DFT results

Calculations on a pair made of substitutional B on the Ga site and substitutional Li on the Ga site in GaN (gallium mononitride) (charge -1, spin 1/2, about C1 symmetry, nucleus: Ga with 4 N at 1.93 to 2.00 Å, 4.38 Å from the atom with the most spin) with hybrid DFT (HSE06) (remark: the isotropic part lacks core polarization) yield a gallium-69 contact hyperfine constant of 28.3 MHz and a dipolar hyperfine coupling T(⁶⁹Ga) (A∥ = A_iso + 2T) of 6.83 MHz.